rock-salt LaTe in Fm-3m, temperature: 1600 by PET-MAD, by classical dynamics at 300 K → α<sub>L</sub>(300 K) from MD with a universal MLIP 15.6 ×10⁻⁶ K⁻¹
VBO<sub>4</sub> in I-4, tetragonal, temperature: 1200 by PET-OMAD, by classical dynamics at 300 K → α<sub>L</sub>(300 K) from MD with a universal MLIP -6.6 ×10⁻⁶ K⁻¹
cesium tantalum tungsten oxide CsTaWO<sub>6</sub> in Ima2, orthorhombic, temperature: 1200 by PET-MAD, by classical dynamics at 300 K → α<sub>L</sub>(300 K) from MD with a universal MLIP 7.0 ×10⁻⁶ K⁻¹
Sc5Mg3Rh2Cd2 in F-43m, temperature: 1200 by PET-MAD, by classical dynamics at 300 K → α<sub>L</sub>(300 K) from MD with a universal MLIP 14.0 ×10⁻⁶ K⁻¹
MgOsGe2 in Cmcm, temperature: 1200 by PET-MAD, by classical dynamics at 300 K → α<sub>L</sub>(300 K) from MD with a universal MLIP 17.2 ×10⁻⁶ K⁻¹
half-Heusler LuAuSn, temperature: 1200 by PET-MAD, by classical dynamics at 300 K → α<sub>L</sub>(300 K) from MD with a universal MLIP 11.7 ×10⁻⁶ K⁻¹
alpha-LiAlO2 in R-3m, temperature: 3200 by PET-MAD, by classical dynamics at 300 K → α<sub>L</sub>(300 K) from MD with a universal MLIP 17.9 ×10⁻⁶ K⁻¹
wolframite-type NiMoO<sub>4</sub>, temperature: 1200 by PET-OMat, by classical dynamics at 300 K → α<sub>L</sub>(300 K) from MD with a universal MLIP 11.0 ×10⁻⁶ K⁻¹
uranium iridium germanide U<sub>3</sub>Ir<sub>4</sub>Ge<sub>4</sub> in Immm, orthorhombic, temperature: 1200 by PET-OMat, by classical dynamics at 300 K → α<sub>L</sub>(300 K) from MD with a universal MLIP 10.3 ×10⁻⁶ K⁻¹
KRh2GeP in Pnma, temperature: 1200 by PET-MAD, by classical dynamics at 300 K → α<sub>L</sub>(300 K) from MD with a universal MLIP 19.5 ×10⁻⁶ K⁻¹
Hf-Ni-Au compound Hf<sub>4</sub>Ni<sub>3</sub>Au in Amm2, orthorhombic, temperature: 1600 by PET-MAD, by classical dynamics at 300 K → α<sub>L</sub>(300 K) from MD with a universal MLIP 9.2 ×10⁻⁶ K⁻¹
SrY2BeO5 in I4/mcm, temperature: 2400 by PET-MAD, by classical dynamics at 300 K → α<sub>L</sub>(300 K) from MD with a universal MLIP 13.6 ×10⁻⁶ K⁻¹